Calculated properties

Formula & Space group & Case & Functional & Result \\
\hline
CKO & No. 139 & - & TASK & calculated band gap 4.90 eV \\
RuB2 & Pmmn & Mg substituting for Ru, 1 in 8 & r²SCAN & a-axis lattice constant 2.848 Å; unit-cell parameter b 4.651 Å; lattice parameter c 4.083 Å; doped-site bond distance d$_{avg}$, averaged over the 8 nearest neighbours 2.279 Å; atomic volume change ΔΩ/Ω$_{0}$ 0.584 % \\